{"formula": "trigonal Cs2IrF6", "sg": "P-3m1, No. 164", "xc": "GGA-PBE", "ρ [g/cc]": 5.20, "formation energy ΔEcp relative to the most competing phases [meV/atom]": 6, "atomization energy per atom [eV per atom]": 3.95}
{"formula": "BiTh2N2", "sg": "I4/mmm", "xc": "r²SCAN", "ρ [g/cc]": 9.94, "formation energy ΔEcp relative to the most competing phases [meV/atom]": -171, "atomization energy per atom [eV per atom]": 6.47, "density of states at the Fermi energy [per eV per atom]": 0.16, "expt.": "density = 10.3 g/cm³ (U2N2Sb type, body-centered tetragonal, X-ray density)"}
{"formula": "tetragonal Mo2N", "xc": "r²SCAN", "ρ [g/cc]": 9.54, "atomization energy per atom [eV per atom]": 5.67, "density of states at the Fermi energy [per eV per atom]": 0.67, "expt.": "density = 9.3 g/cm³ (β, tetragonal)"}
{"formula": "hexagonal LuZn5", "sg": "P6/mmm, No. 191", "xc": "r²SCAN", "ρ [g/cc]": 8.64, "formation energy ΔEcp relative to the most competing phases [meV/atom]": 7, "atomization energy per atom [eV per atom]": 2.24, "density of states at the Fermi energy [per eV per atom]": 0.28}
{"formula": "monoclinic NaCr2O4", "sg": "P21/m, No. 11", "xc": "r²SCAN+rVV10", "ρ [g/cc]": 3.96, "formation energy ΔEcp relative to the most competing phases [meV/atom]": 52, "atomization energy per atom [eV per atom]": 5.13, "density of states at the Fermi energy [per eV per atom]": 0.52}
{"formula": "trigonal Ta3O4", "sg": "P-31m, No. 162", "xc": "r²SCAN", "ρ [g/cc]": 11.35, "formation energy ΔEcp relative to the most competing phases [meV/atom]": 207, "atomization energy per atom [eV per atom]": 7.28}
{"formula": "tetragonal Li2BaGeSe4", "sg": "I-42m, No. 121", "xc": "r²SCAN+rVV10", "ρ [g/cc]": 4.41, "formation energy ΔEcp relative to the most competing phases [meV/atom]": -27, "atomization energy per atom [eV per atom]": 3.88, "expt.": "density = 4.431 g/cm³ (tetragonal, calculated from X-ray cell)"}
{"formula": "LuAuSi", "sg": "P-6m2", "xc": "r²SCAN", "ρ [g/cc]": 11.41, "formation energy ΔEcp relative to the most competing phases [meV/atom]": 19, "atomization energy per atom [eV per atom]": 4.94, "density of states at the Fermi energy [per eV per atom]": 0.43}
{"formula": "tetragonal Ba2RhH5", "sg": "I4mm, No. 107", "xc": "r²SCAN", "ρ [g/cc]": 4.90, "formation energy ΔEcp relative to the most competing phases [meV/atom]": -1, "atomization energy per atom [eV per atom]": 3.29}
{"formula": "orthorhombic Ti2O", "sg": "Pnnm, No. 58", "xc": "r²SCAN", "ρ [g/cc]": 5.14, "formation energy ΔEcp relative to the most competing phases [meV/atom]": 5, "atomization energy per atom [eV per atom]": 6.04, "density of states at the Fermi energy [per eV per atom]": 0.29, "expt.": "Ti2O (hexagonal, P-3m1): density = 5 g/cm³ (X-ray density)"}
{"formula": "orthorhombic RbBi2F7", "sg": "Cmm2, No. 35", "xc": "r²SCAN", "ρ [g/cc]": 5.86, "formation energy ΔEcp relative to the most competing phases [meV/atom]": 27, "atomization energy per atom [eV per atom]": 3.84}
{"formula": "rhombohedral Ca2SbF4", "sg": "R-3m, No. 166", "xc": "r²SCAN", "ρ [g/cc]": 3.85, "formation energy ΔEcp relative to the most competing phases [meV/atom]": 43, "atomization energy per atom [eV per atom]": 5.06}
{"formula": "3R-AgInO2", "xc": "r²SCAN", "ρ [g/cc]": 7.17, "formation energy ΔEcp relative to the most competing phases [meV/atom]": -31, "atomization energy per atom [eV per atom]": 3.98}
{"formula": "YHBr2", "sg": "P63/mmc", "xc": "r²SCAN+rVV10", "ρ [g/cc]": 4.70, "formation energy ΔEcp relative to the most competing phases [meV/atom]": -60, "atomization energy per atom [eV per atom]": 4.17}
{"formula": "tetragonal PdO", "sg": "P42/m, No. 84", "xc": "GGA-PBE", "ρ [g/cc]": 8.43, "formation energy ΔEcp relative to the most competing phases [meV/atom]": 61, "atomization energy per atom [eV per atom]": 3.81, "density of states at the Fermi energy [per eV per atom]": 0.23, "expt.": "PdO (P42/mmc): density = 8.31 g/cm³, cohesive energy = 741 kJ/mol (heats of formation)"}
{"formula": "cubic Rb2TaSbO6", "sg": "Fm-3m, No. 225", "xc": "r²SCAN", "ρ [g/cc]": 7.27, "formation energy ΔEcp relative to the most competing phases [meV/atom]": 58, "atomization energy per atom [eV per atom]": 5.14}